Formula & Space group & System & Method & Remark & Result \\
\hline
the gas-phase dissociative electron attachment e⁻ + MoFCl3 → MoFCl2 + Cl⁻ & - & - & CCSD(T)//ωB97X-D3(BJ) & not checked against measurements & thermochemical threshold energy at 0 K -0.22 eV \\
the aqueous cleavage of the Si-O bond of Si(OH)3-OSiH3 (a cluster model of SiO2) by H2F3⁻ & - & 3 further explicit waters, etchant at 1 mol/L, associative path & LC-ωPBE-D3(BJ)/SMD//B3LYP-D4 & this method missed its lab check & Gibbs energy barrier at 25 °C (largest rise from the reactants or any minimum reached first) 55.8 kJ/mol; log10 of the Eyring rate per bond in s⁻¹ (25 °C, 1 mol/L of etchant) 3.0 \\
an isolated pair of neutral K and Kr atoms & - & lowest electronic state found, relative to the separate atoms & scalar-relativistic ωB97M-V & not checked against measurements & interaction energy (3.25 Å apart) 0.118 eV; interaction energy (3.5 Å apart) 0.071 eV \\
β-trisilicon tetranitride & P6_3/m, No. 176 & complex of substitutional phosphorus on the silicon site and substitutional phosphorus on the silicon site, charge +1, spin 1/2, about C1 symmetry, nucleus: P with 4 N at 1.68 to 2.08 Å, part of the defect and with the most spin & r2SCAN on HSE06 geometries & this charge is never the stable one & net spin on the atom (in its Voronoi cell) 0.442 electrons \\